Computed values

With ωB97X-D3(BJ), we obtain for gaseous Ti(NMe2)(OH)3⁻ (doublet, anion of: (dimethylamido)trihydroxotitanium) a q_Hirshfeld(Ti) of 0.41 e, a sum of Hirshfeld atomic charges in the dimethylamido ligand of -0.39 e, a least positive Hirshfeld partial charge on a hydroxide ligand of -0.35 e, a highest sum of O and H Hirshfeld charges within one hydroxo ligand of -0.34 e, a Hirshfeld spin density on Ti of 0.89 and a Hirshfeld spin pop. on NMe2 of 0.04.

With ωB97X-D3(BJ), we obtain for gaseous TiCl3(NH3)⁺ (singlet, cation of: amminetrichlorotitanium) a q_Hirshfeld(Ti) of 0.56 e, a Hirshfeld net atomic charge on each chlorine of 0.00 e and a Hirshfeld ligand charge q(NH₃) of 0.45 e.

Calculations on gaseous TiF2Cl⁻ (triplet, anion of: chlorodifluorotitanium) with ωB97X-D3(BJ) (remark: a ground state's spin is unsure) yield a q_Hirshfeld(Ti) of 0.19 e, a Hirshfeld net atomic charge on each fluorine of -0.37 e, a q_Hirshfeld(Cl) of -0.44 e, a Hirshfeld spin density on Ti of 1.90, a Hirshfeld spin population on each F atom of 0.02 and a Hirshfeld spin density on Cl of 0.07.

With ωB97X-D3(BJ), we obtain for gaseous TiH2Cl⁺ (triplet, rearranged, cation of: chlorodihydridotitanium) a q_Hirshfeld(Ti) of 0.92 e, a Hirshfeld net atomic charge on each hydrogen of 0.10 e, a q_Hirshfeld(Cl) of -0.12 e, a Hirshfeld spin density on Ti of 1.90, a Hirshfeld spin population on each H atom of 0.03 and a Hirshfeld spin density on Cl of 0.04.

Calculations on gaseous TiCl2(NEt2)⁻ (triplet, anion of: dichloro(diethylamido)titanium) with ωB97X-D3(BJ) yield a q_Hirshfeld(Ti) of 0.18 e, a Hirshfeld net atomic charge on each chlorine of -0.41 e, a Hirshfeld charge of the diethylamido group of -0.36 e, a Hirshfeld spin density on Ti of 1.82, a Hirshfeld spin population on each Cl atom of 0.04 and an integrated Hirshfeld spin density on the diethylamido ligand of 0.12.

Calculations on gaseous TiCl3(NEt2) (name: trichloro(diethylamido)titanium) with ωB97X-D3(BJ) yield a q_Hirshfeld(Ti) of 0.42 e, a least positive chlorine partial atomic charge (Hirshfeld) of -0.19 e, a most positive Cl net atomic charge by Hirshfeld partitioning of -0.15 e and a Hirshfeld charge of the diethylamido group of 0.09 e.

With ωB97X-D3(BJ), we obtain for gaseous TiCpF2⁺ (singlet, cation of: (cyclopentadienyl)difluorotitanium) a q_Hirshfeld(Ti) of 0.84 e, a charge on the Cp moiety from Hirshfeld population analysis of 0.50 e and a Hirshfeld net atomic charge on each fluorine of -0.17 e.

Calculations on gaseous TiCl(OH)⁺ (doublet, cation of: chloro(hydroxo)titanium) with ωB97X-D3(BJ) yield a q_Hirshfeld(Ti) of 1.08 e, a q_Hirshfeld(Cl) of -0.05 e, a hydroxo ligand Hirshfeld charge q(OH) of -0.03 e, a Hirshfeld spin density on Ti of 1.01, a Hirshfeld spin density on Cl of 0.00 and a Hirshfeld spin on the coordinated OH group of -0.01.

With ωB97X-D3(BJ), we obtain for gaseous TiF4(NH3)⁺ (doublet, in loosely held pieces, cation of: amminetetrafluorotitanium) a q_Hirshfeld(Ti) of 0.90 e, a least positive fluorine partial atomic charge (Hirshfeld) of -0.20 e, a most positive F net atomic charge by Hirshfeld partitioning of -0.17 e, a Hirshfeld spin density on Ti of 0.00 and a Hirshfeld spin population on each F atom of 0.00.

With ωB97X-D3(BJ), we obtain for gaseous TiCl4(PH3)⁺ (doublet, in loosely held pieces, cation of: tetrachloro(phosphine)titanium) (remark: DFT may falsely share the charge between the ion's pieces) a q_Hirshfeld(Ti) of 0.46 e, a least positive chlorine partial atomic charge (Hirshfeld) of -0.06 e, a most positive Cl net atomic charge by Hirshfeld partitioning of -0.01 e, a Hirshfeld spin density on Ti of 0.04, a lowest Hirshfeld atomic spin density among the Cl atoms of 0.00 and a maximum Hirshfeld spin population on a single Cl atom of 0.22.

Calculations on gaseous TiHCl2⁺ (singlet, cation of: dichlorohydridotitanium) with ωB97X-D3(BJ) (remark: a ground state's spin is unsure) yield a q_Hirshfeld(Ti) of 0.89 e, a q_Hirshfeld(H) of -0.02 e and a Hirshfeld net atomic charge on each chlorine of 0.07 e.

With ωB97X-D3(BJ), we obtain for gaseous TiCl3(OiPr) (name: trichloro(isopropoxo)titanium) a q_Hirshfeld(Ti) of 0.47 e, a Hirshfeld net atomic charge on each chlorine of -0.16 e and a Hirshfeld charge on the isopropoxide ligand of 0.00 e.

Calculations on gaseous Ti(CH2SiMe3)Cl3 (name: trichloro(trimethylsilylmethyl)titanium) with ωB97X-D3(BJ) yield a q_Hirshfeld(Ti) of 0.44 e, a Hirshfeld charge on the trimethylsilylmethyl ligand of -0.02 e, a least positive chlorine partial atomic charge (Hirshfeld) of -0.15 e and a most positive Cl net atomic charge by Hirshfeld partitioning of -0.13 e.

Calculations on gaseous Ti(NHMe)4⁻ (doublet, anion of: tetrakis(methylamido)titanium) with ωB97X-D3(BJ) yield a q_Hirshfeld(Ti) of 0.39 e, a Hirshfeld charge on each methylamido ligand of -0.35 e, a Hirshfeld spin density on Ti of 0.88 and a Hirshfeld spin population on each methylamido ligand of 0.03.

Calculations on gaseous Ti(SH)3⁻ (triplet, anion of: tris(sulfanyl)titanium) with ωB97X-D3(BJ) yield a q_Hirshfeld(Ti) of 0.12 e, a least positive Hirshfeld charge on one sulfanyl ligand of -0.39 e, a most positive Hirshfeld charge on one sulfanyl ligand of -0.36 e, a Hirshfeld spin density on Ti of 1.85, a lowest Hirshfeld spin population on one sulfanyl ligand of 0.04 and a highest Hirshfeld spin population on one sulfanyl ligand of 0.07.

With ωB97X-D3(BJ), we obtain for gaseous Ti(NMe2)2(OH)2 (name: bis(dimethylamido)dihydroxotitanium) a q_Hirshfeld(Ti) of 0.58 e, a min. Hirshfeld charge, single NMe2 ligand of -0.10 e, a most positive Hirshfeld fragment charge of a dimethylamido (NMe2) ligand of -0.07 e, a least positive Hirshfeld partial charge on a hydroxide ligand of -0.21 e and a highest sum of O and H Hirshfeld charges within one hydroxo ligand of -0.20 e.

Calculations on gaseous Ti(NH2)2(NMe2)2⁺ (doublet, cation of: diamidobis(dimethylamido)titanium) with ωB97X-D3(BJ) yield a q_Hirshfeld(Ti) of 0.60 e, a q_Hirshfeld per amido ligand of -0.05 e, a min. Hirshfeld charge, single NMe2 ligand of 0.12 e, a most positive Hirshfeld fragment charge of a dimethylamido (NMe2) ligand of 0.39 e, a Hirshfeld spin density on Ti of -0.06 and a ρ_spin(Hirshfeld) per NH₂ ligand of 0.02.

With ωB97X-D3(BJ), we obtain for gaseous Ti(NH2)3(NMe2)⁺ (doublet, cation of: triamido(dimethylamido)titanium) a q_Hirshfeld(Ti) of 0.66 e, a minimum Hirshfeld charge of any NH2 ligand of -0.03 e, a highest Hirshfeld charge on an NH2 ligand of -0.02 e, a sum of Hirshfeld atomic charges in the dimethylamido ligand of 0.42 e, a Hirshfeld spin density on Ti of -0.02 and a min. Hirshfeld spin pop., single NH2 ligand of 0.00.

Calculations on gaseous Ti(NH2)(NMe2)⁺ (doublet, cation of: amido(dimethylamido)titanium) with ωB97X-D3(BJ) yield a q_Hirshfeld(Ti) of 0.89 e, an amido ligand charge (Hirshfeld) of -0.05 e, a sum of Hirshfeld atomic charges in the dimethylamido ligand of 0.16 e, a Hirshfeld spin density on Ti of 1.02, a net spin population on the amido moiety in the Hirshfeld scheme of -0.01 and a Hirshfeld spin pop. on NMe2 of -0.02.

With ωB97X-D3(BJ), we obtain for gaseous TiCl3(NSi2H6) (name: trichloro(disilylamido)titanium) a q_Hirshfeld(Ti) of 0.46 e, a least positive chlorine partial atomic charge (Hirshfeld) of -0.14 e, a most positive Cl net atomic charge by Hirshfeld partitioning of -0.11 e and a Hirshfeld charge on the disilylamido ligand of -0.06 e.

With ωB97X-D3(BJ), we obtain for gaseous TiCp⁺ (triplet, cation of: (cyclopentadienyl)titanium) a q_Hirshfeld(Ti) of 0.84 e, a charge on the Cp moiety from Hirshfeld population analysis of 0.16 e, a Hirshfeld spin density on Ti of 1.87 and a cyclopentadienyl ligand spin population from Hirshfeld analysis of 0.12.

With ωB97X-D3(BJ), we obtain for gaseous TiCl(NMe2)2 (name: chlorobis(dimethylamido)titanium) a q_Hirshfeld(Ti) of 0.46 e, a q_Hirshfeld(Cl) of -0.27 e, a net Hirshfeld charge of each dimethylamido group of -0.10 e, a Hirshfeld spin density on Ti of 1.00, a Hirshfeld spin density on Cl of 0.01 and a Hirshfeld spin population on each NMe2 ligand of 0.00.

Calculations on gaseous TiCl(NH3)⁺ (triplet, cation of: amminechlorotitanium) with ωB97X-D3(BJ) yield a q_Hirshfeld(Ti) of 0.77 e, a q_Hirshfeld(Cl) of -0.15 e, a Hirshfeld ligand charge q(NH₃) of 0.38 e, a Hirshfeld spin density on Ti of 1.94, a Hirshfeld spin density on Cl of 0.03 and a Hirshfeld spin population on coordinated ammonia of 0.04.

With ωB97X-D3(BJ), we obtain for gaseous TiClI⁺ (doublet, cation of: chloroiodotitanium) a q_Hirshfeld(Ti) of 0.86 e, a q_Hirshfeld(Cl) of -0.01 e, a q_Hirshfeld(I) of 0.15 e, a Hirshfeld spin density on Ti of 1.05, a Hirshfeld spin density on Cl of -0.01 and a Hirshfeld spin density on I of -0.04.